Computed values

Crystal; Space group; Case; Theory; Remark; Result
NiTl2OsO6; Fm-3m; -; r2SCAN; not the ground state; highest spin moment of any atom 1.740 μB
beta-Ni2P2O7; -; (110) slab, 9.9 Å thick film; r2SCAN; not the ground state; highest spin moment of any atom 1.733 μB
Ga23GeSe12S12; P31m; -; rVV10; doubtful; highest spin moment of any atom 0.040 μB
fluorite NpO2; -; -; HLE16; -; highest spin moment of any atom 3.656 μB
hexagonal Co6BSi2; No. 189; -; HSE06; -; highest spin moment of any atom 1.617 μB
tetragonal K2NiCl4; No. 139; -; r2SCAN; -; highest spin moment of any atom 1.670 μB
tetragonal HoVO4; No. 141; -; PBEsol+U+SOC; -; "highest spin moment of any atom 3.827 μB; maximum absolute m_orb over all atomic sites 3.349 μB"
cubic Cs2InCrI6; No. 225; (110) slab, 16.6 Å thick film; r2SCAN; not the ground state; highest spin moment of any atom 3.312 μB
Sr4RuO6; R-3c; -; r2SCAN; -; highest spin moment of any atom 1.498 μB
HfTiV2O8; Pm; -; rSCAN; -; highest spin moment of any atom 1.046 μB
rhombohedral La2FePdO6; No. 148; (11-20) slab, 5.6 Å thick film; r2SCAN; not the ground state; highest spin moment of any atom 3.041 μB
K3CrH6; Fm-3m; -; r2SCAN+rVV10; -; highest spin moment of any atom 2.328 μB